| Formula | System | Method | Remark | in-plane cation–anion polar displacement magnitude δ_∥ at the film center [Å] | mid-film cation–anion polar displacement (out-of-plane magnitude) [Å] |
|---|---|---|---|---|---|
| t-Hf0.5Zr0.5O2 (001) slab in vacuum (P42/nmc, 2 cation layers) | hkl relative to a 3.6 Å × 3.6 Å × 5.2 Å cell, alternating Hf and Zr cation planes, each surface covered with 2 H2O per 26 Å² cell | r²SCAN+rVV10 | not checked against measurements; it may have no barrier to the lower form; only metastable | 0.046 | 0.009 |